DFT results

[HSE] Ga2SnTe4 [I-4]: calculated minimum direct band gap = 1.14 eV
[r²SCAN] KO8V3 [P21/m]: total magnetic moment per atom = 0.00 μ_B/atom
[r2SCAN+rVV10] Ag2HgS2SiTe2 [C2]: bulk modulus = 43 GPa
[r²SCAN] N2ScTi [I41/amd]: bulk modulus = 252 GPa
[r²SCAN] CTaTi (001) [C2/m]: surface energy γ = 2.36 J/m^2
[RPBE] Co2MnGa [P4/mmm], (100) surface, slab: large: H adsorption energy (RPBE) = -0.67 eV, S adsorption energy (RPBE) = -2.47 eV, ΔE_H* − ΔE_S* (RPBE) = 1.80 eV
[r²SCAN] Cd3MgS4 (201) [P-4m2] (remark: may be polar): surface energy γ = 0.63 J/m^2
[r²SCAN] MgPt5P [P4/mmm], (113) surface: surface energy γ = 1.66 J/m^2